At the r2SCAN, with independent particles level, rhombohedral Y2Ni2Se in R-3m shows an imaginary refractive index k of the film at 365 nm of 2.00 and an index of refraction of the film at 365 nm of 2.45.
According to r2SCAN with the gap of HSE06, with independent particles, CaNb3O6 in Immm has an imaginary refractive index k of the film at 365 nm of 1.07 and an index of refraction of the film at 365 nm of 2.26.